Calculated properties

At the PBE0-D3(BJ)//ωB97X-D3(BJ) level, e + ZrCl₃(O₂CH) → O₂CH + ZrCl₃+ + 2e (dissociative ionization, gas phase) (remark: not checked against measurements) shows a 0 K thermochemical limit for the reaction of 12.88 eV.

At the B2GP-PLYP-D3(BJ)//ωB97X-D3(BJ) level, the gas-phase ion-pair formation e⁻ + GeMe(OMe)2 → Ge(OMe)2⁺ (rearranged) + CH3⁻ + e⁻ (remark: not checked against measurements) shows a 0 K thermochemical limit for the reaction of 9.88 eV.

According to ωB97M-V//ωB97X-D3(BJ), the formation of the CuCl⁺/OH⁻ ion pair in electron collisions with free CuCl(OH) molecules (remark: not checked against measurements) has a 0 K thermochemical limit for the reaction of 10.79 eV.

According to r2SCAN-D4//ωB97X-D3(BJ), the electron-impact fragmentation of NClBr₂ gas into the cation NClBr⁺ and the atomic anion Br⁻ (remark: not checked against measurements) has a 0 K thermochemical limit for the reaction of 7.44 eV.

At the B2GP-PLYP-D3(BJ)//ωB97X-D3(BJ) level, dissociative electron capture by gaseous GaClBr₂ to give GaClBr + Br⁻ (remark: not checked against measurements) shows a 0 K thermochemical limit for the reaction of 0.28 eV.

According to CCSD(T)//ωB97X-D3(BJ), the gas-phase dissociative electron attachment e⁻ + Se(SiMe3) → Se + SiMe3⁻ (remark: not checked against measurements) has a 0 K thermochemical limit for the reaction of 2.47 eV.

At the r2SCAN-D4//ωB97X-D3(BJ) level, the gas-phase dissociative electron attachment e⁻ + Ir(C4H6) → Ir⁻ + 1,3-C4H6 (ligand: butadiene) (remark: not checked against measurements) shows a 0 K thermochemical limit for the reaction of 0.93 eV.

According to ωB97M-V//ωB97X-D3(BJ), the gas-phase ion-pair formation e⁻ + ZrCl2(NEtMe) → ZrCl(NEtMe)⁺ (rearranged) + Cl⁻ + e⁻ (remark: not checked against measurements) has a 0 K thermochemical limit for the reaction of 7.66 eV.

According to B2GP-PLYP-D3(BJ)//ωB97X-D3(BJ), the Br-loss channel forming PFBr⁻ in DEA to gaseous PFBr₂ (remark: not checked against measurements) has a 0 K thermochemical limit for the reaction of 1.44 eV.

At the B2GP-PLYP-D3(BJ)//ωB97X-D3(BJ) level, the gas-phase dissociative electron attachment e⁻ + AsH2(OtBu) → AsH(OtBu) + H⁻ (remark: not checked against measurements) shows a 0 K thermochemical limit for the reaction of 2.30 eV.

According to B2GP-PLYP-D3(BJ)//ωB97X-D3(BJ), the Br-loss channel forming ZrO⁻ in DEA to gaseous ZrOBr (remark: not checked against measurements) has a 0 K thermochemical limit for the reaction of 3.16 eV.

At the B2GP-PLYP-D3(BJ)//ωB97X-D3(BJ) level, the gas-phase EI fragmentation pathway TaClBr₄ + e⁻ → TaBr₄ + Cl⁺ + 2e⁻ (remark: not checked against measurements) shows a 0 K thermochemical limit for the reaction of 16.55 eV.

At the ωB97M-V//ωB97X-D3(BJ) level, the gas-phase dissociative ionization e⁻ + AlOCl2 → AlOCl + Cl⁺ + 2 e⁻ (remark: not checked against measurements) shows a 0 K thermochemical limit for the reaction of 16.30 eV.

According to PBE0-D3(BJ)//ωB97X-D3(BJ), the gas-phase ion-pair formation e⁻ + c-C4F7 → C4F6⁺ (SMILES FC1(F)[C]C(F)(F)C1(F)F) (rearranged) + F⁻ + e⁻ (parent molecule: heptafluorocyclobutyl radical) (remark: not checked against measurements) has a 0 K thermochemical limit for the reaction of 8.82 eV.

At the r2SCAN-D4//ωB97X-D3(BJ) level, the gas-phase dissociative electron attachment e⁻ + GeCl3(NCO) → GeCl2(NCO)⁻ + Cl (remark: not checked against measurements) shows a 0 K thermochemical limit for the reaction of 0.01 eV.

At the CCSD(T)//ωB97X-D3(BJ) level, the electron-impact fragmentation of HfBr₄ gas into the cation HfBr₃⁺ and the atomic anion Br⁻ (remark: not checked against measurements) shows a 0 K thermochemical limit for the reaction of 8.84 eV.